compound, case, method, remark, result
a-Si:H with 10 at.% H (H12Si108 model), "reaction Si-Si + H2 → Si-H + H-Si of one molecule with one Si-Si bond, at one 2.43 Å bond picked for a low product, with the attacked Si bonded to 4 Si, and the leaving Si to 4 Si at angles of 62°, 91° and 119° to the bond", r2SCAN on r2SCAN+rVV10 geometries, the same calculation in r2SCAN+rVV10 missed its lab check on reaction energies; a learned potential made the glass; some cells of the glass have a lower form, E(product) − E(empty glass) − E(free molecule) -1.23 eV
bare Cu(111), "reaction RuO4 → RuO3* + O* at a full inhibitor layer of butylphosphonic acid (bound by BuPO3H2 → PC4H10O3* + ½ H2; 5.4 per nm²), less one molecule per cell,, 1.48 nm² cell", rev-vdW-DF2//r2SCAN+rVV10, "not checked against measurements; the inhibitors move aside, over an unknown barrier; the reference layer relaxed to a lower form", reaction energy from the separated reactants to the adsorbed products -0.50 eV
"H loss from cyclo[CH(CH2CH3)CH2CH2CH2CH2]* to the surface, giving cyclo[C(CH2CH3)CH2CH2CH2CH2]* + H*, on Al/Ni-terminated NiAl(110)", -, RPBE//rev-vdW-DF2, not checked against measurements, reaction energy with each species adsorbed separately 1.25 eV
"decomposition Ir(CH2CHCH2)(CO)3* → Ir(CH2CCH2)(CO)3* + H* over Si-terminated IrSi(011), indexed with b < a < c", -, optB88-vdW//rev-vdW-DF2, this method puts whole depositions too far uphill, reaction energy with each species adsorbed separately -0.13 eV
"native oxide of molybdenum, modeled as amorphous MoO3 with 4.1 OH per nm²", "reaction MoCl5 → MoCl4* + Cl* at a full inhibitor layer of 3-hexyne (bound by hexyne + H* → C6H11*; 2.7 per nm²), slab cell with a surface area of 1.46 nm²", r2SCAN+rVV10, "not checked against measurements; a product has no bond to the surface, and might desorb; a surface atom is drawn up, over an unknown barrier; may be too low, as electrons probably enter the slab's coarsely sampled conduction band; one patch of a glass that a learned potential made", reaction energy from the separated reactants to the adsorbed products -1.63 eV
β-Si3N4(0001) slab carrying 6.0 OH and 6.0 NH surface groups per nm², "reaction O-H* + Ru(acac)2(CO)2 → O-Ru(acac)(CO)2* + Hacac (Ru(acac)2(CO)2 = bis(acetylacetonato)dicarbonylruthenium), slab cell with a surface area of 1.50 nm²", HSE06-D3(BJ)//r2SCAN+rVV10, not checked against measurements; the slab has a lower form, "reaction energy from the separated reactants to the adsorbed products -0.16 eV; reaction energy from the separated reactants to the separated products 0.63 eV; annealed-surface reaction energy, separated reactants to separated products 0.42 eV; product desorption energy 0.78 eV"
a-Al2O3 slab with 7.2 surface OH per nm², "reaction O-[C4H12NSi]* + MoCp2H2 → O-MoH(C5H5)2* + [C4H12NSi]H (MoCp2H2 = bis(cyclopentadienyl)dihydridomolybdenum) at a full inhibitor layer of bis(dimethylamino)dimethylsilane (bound by SiMe2(NMe2)2 + H* → SiC4H12N* + C2H7N; 1.8 per nm²), less one molecule per cell,, slab cell with a surface area of 1.11 nm²", optB88-vdW//r2SCAN+rVV10, not checked against measurements; one patch of a glass that a learned potential made; the slab has a lower form, reaction energy from the separated reactants to the adsorbed products 1.14 eV; reaction energy from the separated reactants to the separated products 1.66 eV
elementary step Al(CH3)3F* + * → Al(CH3)2F* + CH3* on Mo(111), -, RPBE//rev-vdW-DF2, this method puts whole depositions too far uphill, reaction energy with each species adsorbed separately -1.36 eV
the reaction Al(N(CH3)2)(acac)* → Al(N(CH3)2)* + acac* on Al/Sc-terminated Al3Sc(111), acac: acetylacetonate, RPBE//rev-vdW-DF2, this method puts whole depositions too far uphill, reaction energy with each species adsorbed separately 0.18 eV
"*SiFCH3 → *SiCH3 + *F on t-MoSi2(112) (tetragonal phase, Si-terminated)", -, r2SCAN+rVV10//rev-vdW-DF2, not checked against measurements; the surface itself rearranges, reaction energy with each species adsorbed separately -0.38 eV
a-SiO2 slab with 4.1 surface OH per nm², "reaction [CH3O3S]* + Hf(NMe2)4 → NMe2* + [CH3O3S]Hf(NMe2)3 (Hf(NMe2)4 = tetrakis(dimethylamido)hafnium) at a full inhibitor layer of methanesulfonic acid (bound by MeSO3H + OH* → CH3SO3* + H2O; 3.4 per nm²), slab cell with a surface area of 1.45 nm²", ωB97M-V//r2SCAN+rVV10, not checked against measurements; one patch of a glass that a learned potential made; the separated products may be too high; the slab has a lower form, reaction energy from the separated reactants to the separated products -0.72 eV
Nb(110) with 3.3 Cl/nm² on the terrace, "etch step *NbCl3 + *Cl → NbCl4(g) (the Nb is an adatom, and takes Cl from the terrace), A = 1.23 nm² per surface cell", RPBE//r2SCAN+rVV10, not checked against measurements; the open-shell product is less sure, E_rxn to the isolated products 3.07 eV; desorption energy (E_des) of the gas-phase product 2.88 eV
clean (100) surface of TiN, "reaction Ru(chd)(CO)3 → Ru(chd)(CO)2* + CO* (Ru(chd)(CO)3 = tricarbonyl(1,3-cyclohexadiene)ruthenium), slab cell with a surface area of 1.16 nm²", r2SCAN+rVV10, not checked against measurements, "reaction energy from the separated reactants to the adsorbed products, with the surface annealed -1.57 eV"
reaction AlH2(acac)* → AlH(acac)* + H* on Ni(111), acac: acetylacetonate, optB88-vdW//rev-vdW-DF2, this method puts whole depositions too far uphill; a bond is so stretched that an adsorbate may be little more than its pieces; a pose with a barely broken bond is lower, reaction energy with each species adsorbed separately -0.86 eV
a-HfO2 slab with 6.7 surface OH per nm², "reaction O-H* + Ru(dmbd)(CO)3 → O-Ru(CO)3(dmbd·H)* (Ru(dmbd)(CO)3 = tricarbonyl(2,3-dimethylbutadiene)ruthenium), slab cell with a surface area of 1.19 nm²", r2SCAN+rVV10, not checked against measurements; one patch of a glass that a learned potential made, "reaction energy from the separated reactants to the adsorbed products, with the surface annealed -0.05 eV"
the reaction SiH3N(C(CH3)(NCH3))(CH3)* → Me-amd* + SiH3* on Si-terminated CoSi2(111), "Me-amd: N,N'-dimethylacetamidinate", optB88-vdW//rev-vdW-DF2, not checked against measurements, reaction energy with each species adsorbed separately -0.89 eV